Calculated properties

- splitting of adsorbed HfBr3 into adsorbed HfBr2 and one bromine adatom on the silicon-terminated (210) face of HfSi (axis lengths b < c < a): harmonic transition-state theory on rev-vdW-DF2 (remark: this method missed its lab check on barriers; the saddle has no imaginary mode on a rigid slab) log10 kf(200 °C) in s⁻¹ 6.0, log10 kf(300 °C) in s⁻¹ 7.1, log10 kf(400 °C) in s⁻¹ 7.9, log10 of the backward rate constant in site⁻¹ s⁻¹ at 300 °C and unit coverages 11.5
- reaction Ru(CH3)Cp(CO)2* → RuCp(CO)2* + CH3* on Ru(0001) precovered with 10.1 H per nm², supercell area of 1.59 nm²: harmonic transition-state theory on optB88-vdW//rev-vdW-DF2 (remark: the same calculation in rev-vdW-DF2 missed its lab check on clean surfaces' barriers; the search may have missed a lower arrangement of the layer; may be too fast, as any rise to the separated fragments isn't counted) log10 kf(200 °C) in s⁻¹ 8.4, log10 kf(300 °C) in s⁻¹ 9.2, log10 kf(400 °C) in s⁻¹ 9.8, log₁₀ of the reaction probability per gas-surface collision at 300 °C, without blocking by the layer 0.0
- bond scission of adsorbed Al(CH3)Cl2 that gives AlCl2* and CH3* on the Al-terminated (10-11) surface of Ni2Al3: harmonic transition-state theory on r²SCAN+rVV10//rev-vdW-DF2 (remark: the same calculation in rev-vdW-DF2 missed its lab check on barriers) log10 kf(200 °C) in s⁻¹ 5.1, log10 kf(300 °C) in s⁻¹ 6.3, log10 kf(400 °C) in s⁻¹ 7.2, log10 of the backward rate constant in site⁻¹ s⁻¹ at 300 °C and unit coverages 9.5, common logarithm of the reaction probability per molecule striking the surface from the gas at 300 °C 0.0
- the reaction AlH2(N(CH3)3)* → AlH2* + N(CH3)3* on Al/Ru-terminated RuAl(110): harmonic transition-state theory on rev-vdW-DF2 (remark: this method missed its lab check on barriers) log10 kf(200 °C) in s⁻¹ -4.0, log10 kf(300 °C) in s⁻¹ -1.1, log10 kf(400 °C) in s⁻¹ 1.0, log10 of the backward rate constant in site⁻¹ s⁻¹ at 300 °C and unit coverages 3.1
- reaction SiC(CH3)(NCH3)2* → Me-amd* + Si* on Ni/Si-terminated NiSi(010) (axes b < a < c), Me-amd: N,N'-dimethylacetamidinate: harmonic transition-state theory on optB88-vdW//rev-vdW-DF2 (remark: the same calculation in rev-vdW-DF2 missed its lab check on barriers; the surface itself rearranges; a pose that displaces a surface atom is lower) log10 kf(200 °C) in s⁻¹ 10.5, log10 kf(300 °C) in s⁻¹ 11.0, log10 kf(400 °C) in s⁻¹ 11.3
- the reaction CHCHCCHCHCHC* → CCHCHCHC* + C2H2* on Rh(100): harmonic transition-state theory on RPBE//rev-vdW-DF2 log10 kf(200 °C) in s⁻¹ 1.6, log10 kf(300 °C) in s⁻¹ 3.7, log10 kf(400 °C) in s⁻¹ 5.1, log10 of the backward rate constant in site⁻¹ s⁻¹ at 300 °C and unit coverages 0.5
- reaction AlH3(N(CH3)3)* → AlH2(N(CH3)3)* + H* on Al/Sc-terminated Al3Sc(111) precovered with 2.5 (MeCp) per nm², supercell area of 2.03 nm²: harmonic transition-state theory on optB88-vdW//rev-vdW-DF2 (remark: the same calculation in rev-vdW-DF2 missed its lab check on clean surfaces' barriers; the surface itself rearranges; the layer rearranges into a higher form than its reference, and a lower one may exist; it may split as it lands; may include a further rebuilding of the surface; may be too fast, as any rise to the separated fragments isn't counted) log10 kf(200 °C) in s⁻¹ 8.8, log10 kf(300 °C) in s⁻¹ 9.3, log10 kf(400 °C) in s⁻¹ 9.7
- reaction MoO2(acac)2* + O* → MoO2(acac)* + CH3C(O)2CHC(CH3)O* on Mo(321), acac: acetylacetonate: harmonic transition-state theory on RPBE//rev-vdW-DF2 (remark: a lower path, on which other bonds change too, may exist; the barrier may be far too high, as the path may not begin at the reactant's lowest pose; only an estimate, as no saddle converged) log10 of the site-normalized forward rate constant in s⁻¹ at unit coverages, 200 °C -12.2, log10 of the site-normalized forward rate constant in s⁻¹ at unit coverages, 300 °C -7.8, log10 of the site-normalized forward rate constant in s⁻¹ at unit coverages, 400 °C -4.8, log10 of the backward rate constant in site⁻¹ s⁻¹ at 300 °C and unit coverages -9.7
- the reaction HCO* → CH* + O* on Ir(100): harmonic transition-state theory on optB88-vdW//rev-vdW-DF2 (remark: the same calculation in rev-vdW-DF2 missed its lab check on barriers) log10 kf(200 °C) in s⁻¹ 6.9, log10 kf(300 °C) in s⁻¹ 8.0, log10 kf(400 °C) in s⁻¹ 8.8, log10 of the backward rate constant in site⁻¹ s⁻¹ at 300 °C and unit coverages 5.2
- Ta(CH3OH)(CH3O)4(NH2)* decomposition to Ta(CH3O)4(NH2)* and CH3OH* over the N-terminated (10-11) facet of epsilon-TaN: harmonic transition-state theory on r²SCAN+rVV10//rev-vdW-DF2 (remark: the same calculation in rev-vdW-DF2 missed its lab check on barriers) log10 kf(200 °C) in s⁻¹ 8.9, log10 kf(300 °C) in s⁻¹ 9.4, log10 kf(400 °C) in s⁻¹ 9.8
- MoBr2(a) → MoBr(a) + Br(a) on the Si-terminated (110) face of Mo5Si3: harmonic transition-state theory on r²SCAN+rVV10//rev-vdW-DF2 (remark: the same calculation in rev-vdW-DF2 missed its lab check on barriers) log10 kf(200 °C) in s⁻¹ -2.7, log10 kf(300 °C) in s⁻¹ 0.0, log10 kf(400 °C) in s⁻¹ 1.9, log10 of the backward rate constant in site⁻¹ s⁻¹ at 300 °C and unit coverages 4.4
- Hf(NH)F2* + H* -> Hf(NH)F* + HF* on Hf/N-terminated HfN (100): harmonic transition-state theory on optB88-vdW//rev-vdW-DF2 (remark: the same calculation in rev-vdW-DF2 missed its lab check on barriers; freeing the products takes more than this barrier; a lower minimum lies just before the saddle; a reactant or product has no intact minimum) log10 of the site-normalized forward rate constant in s⁻¹ at unit coverages, 200 °C -17.7, log10 of the site-normalized forward rate constant in s⁻¹ at unit coverages, 300 °C -12.3, log10 of the site-normalized forward rate constant in s⁻¹ at unit coverages, 400 °C -8.5
- SiH3CH3* → SiH2CH3* + H* over Si-terminated TaSi2(10-12) in the presence of 3.9 N(CH3)2 per nm², supercell area of 1.53 nm²: harmonic transition-state theory on RPBE//rev-vdW-DF2 (remark: an adsorbed state may be short-lived; the surface itself rearranges; the layer rearranges into a higher form than its reference, and a lower one may exist; getting through the layer probably has a higher barrier; the reactant is unbound in this method, so this means little) log10 kf(200 °C) in s⁻¹ 3.7, log10 kf(300 °C) in s⁻¹ 4.9, log10 kf(400 °C) in s⁻¹ 5.8
- the reaction CCHCHCHC* → CCHCHCC* + H* on Al-terminated D023-ZrAl3(110): harmonic transition-state theory on rev-vdW-DF2 (remark: this method missed its lab check on barriers) log10 kf(200 °C) in s⁻¹ 3.7, log10 kf(300 °C) in s⁻¹ 5.4, log10 kf(400 °C) in s⁻¹ 6.5, log10 of the backward rate constant in site⁻¹ s⁻¹ at 300 °C and unit coverages 5.7
- *SiH3N(CH3)2 decomposition to *N(CH3)2 + *SiH3 over the Si-terminated (111) facet of NiSi2 already covered by 15.6 Ni adatoms per nm², supercell area of 1.15 nm²: harmonic transition-state theory on RPBE//rev-vdW-DF2 (remark: may be too fast, as any rise to the separated fragments isn't counted) log10 kf(200 °C) in s⁻¹ 1.6, log10 kf(300 °C) in s⁻¹ 3.6, log10 kf(400 °C) in s⁻¹ 5.0, common logarithm of the reaction probability per molecule striking the surface from the gas at 300 °C -6.3
- Mo(C6H6)2* → Mo(C6H6)* + C6H6* step on Si-terminated tetragonal-phase MoSi2(112) at a N(CH3)2 pre-coverage of 3.6 nm⁻², supercell area of 1.65 nm²: harmonic transition-state theory on RPBE//rev-vdW-DF2 (remark: the barrier may be too high, as the path starts above the reactants' lowest state; only an estimate, as no saddle converged; may be too fast, as any rise to the separated fragments isn't counted; the reactant is unbound in this method, so this means little) log10 kf(200 °C) in s⁻¹ -29.0, log10 kf(300 °C) in s⁻¹ -21.7, log10 kf(400 °C) in s⁻¹ -16.6